Computed values

We ran ωB97X-D3(BJ) on the reactant complex of the gas-phase insertion MoI4 + SiCl2 → Mo(SiCl2I)I3 (triplet) and found that its length of the Mo–I bond that is cleaved in the reaction is 2.82 angstrom, its Mayer bond index of the Mo-I bond that the reaction cleaves is 0.58, its Mo-Si internuclear distance for the bond formed in going from reactants to products is 3.20 angstrom, its MBO of the Mo–Si bond that forms in the reaction is 0.07, its Si-I internuclear distance for the bond formed in going from reactants to products is 2.59 angstrom and its MBO of the Si–I bond that forms in the reaction is 0.87.

When the gas-phase proton-transfer reaction MoCl2I3 + HI → MoClI4 + HCl is calculated with ωB97X-D3(BJ), the distance between the newly bonded Mo and I atoms in the first product is 2.59 angstrom, the Mayer bond order of the new Mo-I bond in the first product is 1.23, the Hirshfeld atomic charge of molybdenum in product 1 is 0.42 e, the length of the newly formed H–Cl bond in the second product is 1.28 angstrom and the Mayer bond order between the newly bonded H and Cl atoms in the second product is 0.99.